{"compound": "Hf₀.₅Zr₀.₅O₂ (polar orthorhombic, No. 29) doped with Al on 6.25% of cation sites and Cl on 3.12% of anion sites", "system": "stress-free, one quasi-random Hf15Zr15Al2O62Cl2 cell, uniform polarization reversal with oxygen crossing the cation planes, through Pbcm", "method": "r²SCAN+rVV10", "volume per cation at the transition state [Å3]": 33.09, "computed energy gap (at the transition state) [eV]": 4.33}
{"compound": "wurtzite-type Al₀.₆₇Sc₀.₃₃N containing 4.17 at.% substitutional phosphorus on an anion basis", "system": "stress-free, one quasi-random Al32Sc16P2N46 cell, uniform polarization reversal through the layered hexagonal structure", "method": "r²SCAN+rVV10", "volume per cation at the transition state [Å3]": 22.59, "c/a ratio at the transition state": 1.265, "computed energy gap (at the transition state) [eV]": 1.89}
{"compound": "Be and Hf co-doped wurtzite GaN (4.17% and 4.17% of cation sites, respectively)", "system": "stress-free, one quasi-random Ga44Be2Hf2N48 cell, lowest unconstrained path found for polarization reversal in 48 formula units", "method": "r²SCAN+rVV10", "volume per cation at the transition state [Å3]": 23.14, "c/a ratio at the transition state": 1.638, "computed energy gap (at the transition state) [eV]": 2.26}
{"compound": "Sr and Ge co-doped wurtzite GaN (12.5% and 12.5% of cation sites, respectively)", "system": "stress-free, one quasi-random Ga36Sr6Ge6N48 cell, uniform polarization reversal through the layered hexagonal structure", "method": "r²SCAN+rVV10", "volume per cation at the transition state [Å3]": 24.31, "c/a ratio at the transition state": 1.394, "computed energy gap (at the transition state) [eV]": 1.08}
{"compound": "Pca2₁ Hf₀.₅Zr₀.₅O₂ with Y on 6.25% and W on 3.12% of the cation sites", "system": "stress-free, one quasi-random Zr15Hf14Y2WO64 cell", "method": "r²SCAN+rVV10", "average volume per cation [Å3]": 33.76, "mean anion polar displacement (fluorite reference) [Å]": 0.284}
{"compound": "antipolar orthorhombic (Pbca) ZrO₂ doped with 12.5 cat.% Pr, charge-compensated by oxygen vacancies on 3.12% of the O sites", "system": "stress-free, one quasi-random Zr28Pr4O62 cell", "method": "r²SCAN+rVV10", "average volume per cation [Å3]": 34.88}
{"compound": "Ca and Hf co-doped wurtzite Al₀.₆₇Sc₀.₃₃N (8.33% and 8.33% of cation sites, respectively)", "system": "stress-free, one quasi-random Al24Sc16Hf4Ca4N48 cell, uniform polarization reversal through the layered hexagonal structure", "method": "r²SCAN+rVV10", "volume per cation at the transition state [Å3]": 23.65, "c/a ratio at the transition state": 1.254, "computed energy gap (at the transition state) [eV]": 1.46}
{"compound": "polar orthorhombic (Pca21) ZrO₂ with La on 6.25% of the cation sites and compensating vacancies on 1.56% of the O sites", "system": "(001) film at -3% biaxial strain, one quasi-random Zr30La2O63 cell, lowest unconstrained path found for polarization reversal in 32 formula units", "method": "r²SCAN+rVV10", "volume per cation at the transition state [Å3]": 33.21, "computed energy gap (at the transition state) [eV]": 3.94}
{"compound": "antipolar orthorhombic (Pbca) HfO₂ doped with 6.25 cat.% Nd, charge-compensated by oxygen vacancies on 1.56% of the O sites", "system": "clamped to the polar phase's (001) plane at 0% biaxial strain, in its own lowest orientation, one quasi-random Hf30Nd2O63 cell", "method": "r²SCAN+rVV10", "average volume per cation [Å3]": 33.65, "average biaxial film stress σf (compressive negative) [GPa]": 0.9}
{"compound": "Li and Si co-doped wurtzite GaN (8.33% and 16.7% of cation sites, respectively)", "system": "stress-free, one quasi-random Ga36Si8Li4N48 cell, uniform polarization reversal through the layered hexagonal structure", "method": "r²SCAN+rVV10", "volume per cation at the transition state [Å3]": 21.18, "c/a ratio at the transition state": 1.394, "computed energy gap (at the transition state) [eV]": 1.44}
{"compound": "Hf₀.₅Zr₀.₅O₂ (Pca2₁) doped with Sn at 6.25% of the cation sublattice", "system": "(111) film at -2% biaxial strain, one quasi-random Hf15Zr15Sn2O64 cell", "method": "r²SCAN+rVV10", "average volume per cation [Å3]": 32.70, "mean anion polar displacement (fluorite reference) [Å]": 0.297, "average biaxial film stress σf (compressive negative) [GPa]": -8.7}
{"compound": "antipolar orthorhombic HfO₂ (space group Pbca) with substitutional lanthanum at 6.25% of cation sites, charge-compensating vacancies at 1.56% of O sites and uncompensated vacancies at another 1.56% of O sites", "system": "stress-free, one quasi-random Hf30La2O62 cell", "method": "r²SCAN+rVV10", "average volume per cation [Å3]": 33.43}
{"compound": "polar orthorhombic (Pca21) Hf0.25Zr0.75O2 with Al on 6.25% of the cation sites and compensating vacancies on 1.56% of the O sites", "system": "stress-free, one quasi-random Zr23Hf7Al2O63 cell, uniform polarization reversal with oxygen crossing the cation planes, through Pbcm", "method": "r²SCAN+rVV10", "volume per cation at the transition state [Å3]": 32.58, "computed energy gap (at the transition state) [eV]": 3.78}
{"compound": "Mg and Ge co-doped wurtzite GaN (12.5% and 12.5% of cation sites, respectively)", "system": "stress-free, one quasi-random Ga36Mg6Ge6N48 cell, uniform polarization reversal through the layered hexagonal structure", "method": "r²SCAN+rVV10", "volume per cation at the transition state [Å3]": 22.13, "c/a ratio at the transition state": 1.381, "computed energy gap (at the transition state) [eV]": 1.54}
{"compound": "polar orthorhombic (Pca21) HfO₂ with Y on 6.25% of the cation sites and compensating vacancies on 1.56% of the O sites", "system": "(111) film at +2% biaxial strain, one quasi-random Hf30Y2O63 cell, uniform polarization reversal with the polar and spacer layers swapping roles", "method": "r²SCAN+rVV10", "remark": "another path to the same state is lower", "volume per cation at the transition state [Å3]": 35.60, "computed energy gap (at the transition state) [eV]": 4.02}
{"compound": "polar orthorhombic (Pca21) ZrO₂ with Ga on 6.25% of the cation sites and compensating vacancies on 1.56% of the O sites", "system": "(001) film at -1% biaxial strain, one quasi-random Zr30Ga2O63 cell, uniform polarization reversal with oxygen crossing the cation planes, through Pbcm", "method": "r²SCAN+rVV10", "volume per cation at the transition state [Å3]": 32.72, "computed energy gap (at the transition state) [eV]": 3.81}
{"compound": "ZnO:Li (rock salt, 8.33 cation% Li, 4.17% of O sites vacant for charge compensation)", "system": "stress-free, one quasi-random Zn44Li4O46 cell", "method": "r²SCAN+rVV10", "average volume per cation [Å3]": 19.14}
{"compound": "Pca2₁ Hf₀.₅Zr₀.₅O₂ with Mg on 3.12% and W on 3.12% of the cation sites", "system": "stress-free, one quasi-random Hf15Zr15MgWO64 cell, uniform polarization reversal with the polar and spacer layers swapping roles", "method": "r²SCAN+rVV10", "remark": "another path to the same state is lower", "volume per cation at the transition state [Å3]": 35.60, "computed energy gap (at the transition state) [eV]": 3.35}
{"compound": "tetragonal (P42/nmc) ZrO2 with Al on 12.5% of the cation sites and compensating vacancies on 3.12% of the O sites", "system": "clamped to the polar phase's (001) plane at 0% biaxial strain, in its own lowest orientation, one quasi-random Zr28Al4O62 cell", "method": "r²SCAN+rVV10", "remark": "the tetragonal cell is distorted, and is tetragonal only on average", "average volume per cation [Å3]": 33.34, "average biaxial film stress σf (compressive negative) [GPa]": 1.9}
{"compound": "B1-phase AlN with Ca occupying 8.33% and Sn occupying 8.33% of cation sites", "system": "stress-free, one quasi-random Al40Ca4Sn4N48 cell", "method": "r²SCAN+rVV10", "average volume per cation [Å3]": 18.13}
{"compound": "antipolar orthorhombic (Pbca) ZrO₂ doped with 6.25 cat.% Pr, charge-compensated by oxygen vacancies on 1.56% of the O sites", "system": "stress-free, one quasi-random Zr30Pr2O63 cell", "method": "r²SCAN+rVV10", "average volume per cation [Å3]": 34.24}
{"compound": "Zn and Zr co-doped wurtzite Al₀.₇₅Sc₀.₂₅N (4.17% and 4.17% of cation sites, respectively)", "system": "stress-free, one quasi-random Al32Sc12Zr2Zn2N48 cell, lowest unconstrained path found for polarization reversal in 48 formula units", "method": "r²SCAN+rVV10", "volume per cation at the transition state [Å3]": 23.24, "c/a ratio at the transition state": 1.533, "computed energy gap (at the transition state) [eV]": 3.05}
{"compound": "polar o-phase ZrO₂ (Pca2_1) doped with Sr on 3.12% of cation sites, with 1.56% of the O sites vacant for charge compensation and a further 3.12% vacant uncompensated", "system": "stress-free, one quasi-random Zr31SrO61 cell", "method": "r²SCAN+rVV10", "average volume per cation [Å3]": 34.03, "mean anion polar displacement (fluorite reference) [Å]": 0.281}
{"compound": "polar orthorhombic (Pca21) ZrO₂ with Lu on 6.25% of the cation sites and compensating vacancies on 1.56% of the O sites", "system": "clamped to the polar phase's (111) plane at -2% biaxial strain, in its own lowest orientation, one quasi-random Zr30Lu2O63 cell", "method": "r²SCAN+rVV10", "average volume per cation [Å3]": 33.42, "average biaxial film stress σf (compressive negative) [GPa]": -7.6}
{"compound": "zinc blende AlN with P on 2.08% of the anion sites", "system": "stress-free, Al48PN47 cell", "method": "r²SCAN+rVV10", "average volume per cation [Å3]": 21.12}
{"compound": "polar orthorhombic (Pca21) HfO₂ with Al on 12.5% of the cation sites and compensating vacancies on 3.12% of the O sites", "system": "clamped to the polar phase's (001) plane at -2% biaxial strain, in its own lowest orientation, one quasi-random Hf28Al4O62 cell", "method": "r²SCAN+rVV10", "average volume per cation [Å3]": 33.08, "average biaxial film stress σf (compressive negative) [GPa]": 0.6}
{"compound": "HfO₂ (polar orthorhombic, No. 29) doped with Al on 3.12% of cation sites and H on 1.56% of anion sites", "system": "stress-free, one quasi-random Hf31AlO63H cell", "method": "r²SCAN+rVV10", "average volume per cation [Å3]": 32.88, "mean anion polar displacement (fluorite reference) [Å]": 0.275}
{"compound": "Pca2₁ HfO₂ with Ca on 3.12% and Nb on 6.25% of the cation sites", "system": "stress-free, one quasi-random Hf29Nb2CaO64 cell, uniform polarization reversal with oxygen crossing the cation planes, through Pbcm", "method": "r²SCAN+rVV10", "volume per cation at the transition state [Å3]": 32.37, "computed energy gap (at the transition state) [eV]": 3.68}
{"compound": "GaN:Mg,Sn (4.17 and 4.17 cat%, respectively), layered hexagonal structure with the layers fixed flat", "system": "stress-free, one quasi-random Ga44Mg2Sn2N48 cell", "method": "r²SCAN+rVV10", "average volume per cation [Å3]": 22.50, "axial ratio": 1.413}
{"compound": "wurtzite-type Zn₀.₆₇Mg₀.₃₃O containing Al at 12.5% of cation sites and charge-balancing cation vacancies at 6.25% of cation sites", "system": "stress-free, one quasi-random Zn23Mg16Al6O48 cell, lowest unconstrained path found for polarization reversal in 48 formula units", "method": "r²SCAN+rVV10", "volume per cation at the transition state [Å3]": 22.14, "c/a ratio at the transition state": 1.407, "computed energy gap (at the transition state) [eV]": 2.21}
{"compound": "polar orthorhombic (Pca21) ZrO2 with Be on 3.12% of the cation sites and compensating vacancies on 1.56% of the O sites", "system": "clamped to the polar phase's (001) plane at 0% biaxial strain, in its own lowest orientation, one quasi-random Zr31BeO63 cell", "method": "r²SCAN+rVV10", "average volume per cation [Å3]": 33.95, "average biaxial film stress σf (compressive negative) [GPa]": 0.1}
{"compound": "GaN:Mg,Sn (25 and 25 cat%, respectively), layered hexagonal structure with the layers fixed flat", "system": "stress-free, one quasi-random Ga24Mg12Sn12N48 cell", "method": "r²SCAN+rVV10", "average volume per cation [Å3]": 24.12, "axial ratio": 1.327}